At the HISS level, substitutional titanium on the hafnium site complexed with an interstitial nitrogen atom in monoclinic HfO$_{2}$ (total magnetic moment 0 μB for q = -1 and 1 μB for q = -2, metastable configuration at q = -2) (remark: one charge is never the lowest (negative U); one vibration describes it poorly; such barriers missed their lab check, and real ones can be far lower) shows a classical electron-capture energy barrier from the crossing of the configuration-coordinate curves, initial charge -1 of 0.43 eV and a Marcus electron-capture barrier, q = -1 of 0.19 eV. At the DFT (LDA) level, arsenic-substituted GaN in the wurtzite structure at an anion-site concentration of 4.17% (stress: 0, cell: Ga$_{48}$N$_{46}$As$_{2}$, polarization switching: homogeneous, path: via layered hexagonal) (remark: not checked against measurements) shows a polarization reversal barrier of 510.6 meV per formula unit, an energy difference between the reversed and initial states at fixed dopant positions of 0.0 meV per formula unit and a spontaneous polarization P$_{s}$ (half the switched charge along c) of 133.1 μC/cm². At the HSE06 on r²SCAN geometries level, an O atom (bonded to 2 In and 1 Zn; to 2 In, 1 Ga and 1 Zn without the defect; 3.43 Å from the defect) at interstitial H (charge -1; as H on metal; nearest metals Ga at 1.6 Å, In at 2.3 Å, Zn at 2.7 Å, In at 2.8 Å and In at 3.3 Å) in amorphous InGaZnO_x (In/Ga/Zn molar ratio 3/2/1) (remark: such values missed their lab check; a learned potential made the glass; usually not the lowest form at this charge) shows a C_Q (e²qQ/h) of ¹⁷O of 3.64 MHz. At the r²SCAN-D4//ωB97X-D3(BJ) level, an intermediate of the gas-phase reaction Hf(N(CH3)2)3Cp + Si(NH2)4 → Hf(N(CH3)2)2(NH2)Cp + Si(NH2)3(N(CH3)2) (singlet, with both the old and the new bonds; second reactant: a molecular model of an amino group; surface modeled: silicon nitride) (remark: not checked against measurements) shows an enthalpy minus the summed enthalpies of the isolated reactants, all at 298 K of -29.5 kJ/mol. At the DFT-PBEsol level, the band of the umbrella of CH3 bonded to C (mixed with the wag of CH2 bonded to C and N; 2 modes per cell) at the reacting site after the step O-H* + SiMe3(NEt2) → O-SiMe2(NEt2)* + CH4 on amorphous SiO$_{2}$ surface carrying 4.1 × 10¹⁴ OH/cm² (supercell cross-section 1.5 nm²) (remark: not checked against measurements; one small patch, and a learned potential made the glass; the product may have lower forms; rough, from few k-points) shows an I$_{IR}$ per cell (in-plane, x + y) of 33 km/mol. According to RPBE+D4, diffusion of the pair of substitutional S and a vacancy on Ni sites along the coincidence interface of NiAl(110) with two sheets of graphene (surface cell ratio 9:20, relative rotation 30°, residual graphene strain 0.8% / -1.2%) (remark: the same calculation in r2SCAN missed its lab check; an idealized interface) has a migration barrier along [001] of 2.07 eV. According to optB88-vdW//rev-vdW-DF2, the reaction Ir(EtCp)(chd)* + O* → Ir(EtCp)* + cyclo[CH(O)CHCH2CH2CHCH]* on Ir(111) precovered with 5.0 O per nm² (1.61 nm² cell, chd: 1,3-cyclohexadiene) (remark: the same calculation in rev-vdW-DF2 missed its lab check on clean surfaces' barriers; an adsorbed state may be short-lived; the barrier may be too high, as the path starts above the reactants' lowest state; a lower path, on which other bonds change too, may exist; the barrier may be too low, as DFT didn't follow the whole path; the path may rise further; only an estimate, as no saddle converged) has a transition-state energy relative to the separately adsorbed reactants of 2.40 eV. At the transition-state theory on HSE06-D3(BJ)//r²SCAN+rVV10 level, the reaction NH2N(CH3)2(g) → NH2* + N(CH3)2* (dissociative adsorption; NH2 goes to the Ga rest atom and N(CH3)2 to the Ga adatom) at an adatom and the nearest rest atom (bare Ga and bare Ga) on 2×2 Ga adatom structure of clean GaN(0001) (periodic surface cell, 1.05 nm²) (remark: r2SCAN+rVV10 missed its lab check on barriers) shows a log10(rate/s⁻¹) per free site from the gas at 1 Torr, 700 °C of 3.4, a log10(rate/s⁻¹) per free site from the gas at 1 Torr, 900 °C of 3.2, a log10(rate/s⁻¹) per free site from the gas at 1 Torr, 1100 °C of 3.0, a log k (base 10, s⁻¹) referenced to the adsorbed state, T = 700 °C of 7.3, a log k (base 10, s⁻¹) referenced to the adsorbed state, T = 900 °C of 8.4 and a log k (base 10, s⁻¹) referenced to the adsorbed state, T = 1100 °C of 9.2. According to HSE06//r²SCAN+rVV10, the reaction HF(g) → HF(surface, split or whole) on initially clean α-Al$_{2}$O$_{3}$(1-102) surface after adsorption of 0.8 HF molecules per nm² (1.22 nm^2 surface supercell) (remark: not checked against measurements) has an average reaction energy from zero to this coverage of -1.98 eV. At the scalar-relativistic MP2 level, a free pair of neutral lanthanum and lead atoms (spin-polarized (unrestricted), lowest state found) (remark: unlike r2SCAN's) shows a N↑ − N↓ at 0.7 Å separation of 3 and a N↑ − N↓ at 2.6 Å separation of 3. According to HSE06 ΔSCF on r²SCAN+rVV10 geometries, a C atom (in C5H7O2; bonded to H and 2 C) of reacted acetylacetone (enol) (split into C5H7O2 (on In) and H (on O)) on In$_{2}$O$_{3}$(111) (bixbyite, hydroxylated, bridging OH: 3.4 nm⁻²) (surface coverage 0.56 nm⁻²) (remark: not checked against measurements; other products may be lower) has a C 1s binding energy shift relative to C bonded to H and 2 C in gas-phase acetylacetone of -1.48 eV. According to r²SCAN+rVV10//rev-vdW-DF2, the reaction Rh(EtCp)(cod)* + O* → Rh(cyclo[C(CHCH3)CHCHCHCH])(cod)* + OH* on Rh(100) (cod: 1,5-cyclooctadiene) (remark: the same calculation in rev-vdW-DF2 missed its lab check; an adsorbed state has a lower form, perhaps behind a barrier) has a transition-state energy relative to the separately adsorbed reactants of 0.78 eV. At the TASK level, a Ga dangling bond (backed by three N) with added NH2 near the interface of HfO2 on GaN(0001) (0.7 Å into the GaN from interface 1, the Ga face, (0001), of GaN against HfO2) (remark: one site in one model; a lower structure may be missing; the passivant also bonds to other atoms; its depth differs with its charge; the same calculation in HSE06 missed its lab check) shows a Fermi level position above the GaN VBM where the stable charge state changes between +2 and 0 of 0.02 eV. According to r²SCAN+rVV10, single Ne atom on free-standing 1H-MoS$_{2}$ (monolayer), two S vacancies, one per face, at the shortest possible distance (remark: r2SCAN+rVV10 missed its lab check on the few such cases measured) has a physisorption energy E$_{phys}$ (negative if exothermic) of -0.085 eV. According to r²SCAN on r²SCAN+rVV10 geometries, substitutionally doped 2H-WSe$_{2}$ (P63/mmc, V on W, site fraction 12.5%, N_V = 2.0×10²¹ cm⁻³) (non-SOC calculation, bulk layered phase, ordered array of charge-neutral dopants, undoped lattice constants from r2SCAN+rVV10) (remark: not checked against measurements) has a mean energy of the minority-spin V d level in the valence band (above the valence band edge) of -0.47 eV, a bottom of the minority-spin V d level in the valence band (above the valence band edge) of -0.88 eV, a top of the minority-spin V d level in the valence band (above the valence band edge) of 0.06 eV, a filling of the minority-spin V d level in the valence band of 59 % and a share on V of the minority-spin V d level in the valence band of 28 %. According to HSE06 (relaxed in HSE06), N on O's site in amorphous In-Ga oxide (In:Ga = 1:5) (at an O site originally bonded to Ga at 1.84 Å, Ga at 1.85 Å, Ga at 2.14 Å) (remark: a learned potential made the glass; not checked against measurements, and a related check on crystals missed; one site in one model) has a (+1/0) charge transition level below the CBM of 1.06 eV, a (0/-1) charge transition level below the CBM of 0.68 eV, a (+1/-1) charge transition level above the VBM of 2.39 eV, a (+1/0) charge transition level above the VBM of 2.20 eV and a (0/-1) charge transition level above the VBM of 2.58 eV.